First-principles data

* Ca2Pd2Cu4P5 [I4/mmm]: r²SCAN (remark: metallic, and in good metals electrons carry most of the heat) Pugh ratio (K/G) 2.04, longitudinal wave velocity 5.71 km s⁻¹, transverse acoustic velocity 3.11 km s⁻¹, average elastic wave velocity v_m 3.47 km s⁻¹, Debye temperature 414 K, minimum lattice thermal conductivity 1.1 W/(m K)
* YNi3AlB [P6/mmm]: r²SCAN (remark: metallic, and in good metals electrons carry most of the heat) Pugh ratio (K/G) 2.17, longitudinal wave velocity 6.23 km s⁻¹, transverse acoustic velocity 3.33 km s⁻¹, average elastic wave velocity v_m 3.72 km s⁻¹, Debye temperature 472 K, minimum lattice thermal conductivity 1.3 W/(m K)